Computed values

Q: What does HSE06 give for NaLi2Fe3O6 (C2/m, No. 12) (remark: doubtful: the cell and its end members may not have kept one structure)?
A: The mixing enthalpy with respect to R-3m NaFeO2 and R-3m LiFeO2 is 20.21 meV per atom.